{"formula": "Ru(0001), with a quarter layer of O in hcp hollows (2×2)", "case": "surface Ru atom (bonded to 9 Ru, and to F of the adsorbate; 1.2 Å below the adsorbate-free surface's top heavy atom) beside intact adsorbed SiMe3F, coverage 0.99 per nm²", "xc": "PBEsol ΔSCF on r²SCAN+rVV10 geometries", "remark": "its lab check passed, but had no case like this", "Ru 3d5/2 binding energy (referenced to the Fermi level, calibrated to one measured line) [eV]": 279.69, "Ru 3d5/2 relative binding energy (substrate line set to zero) [eV]": -0.30}